Calculated properties

Within DFT-PBEsol, SnHfGe2O8 in P2 is found to have an energy of formation of -2.17 eV/atom.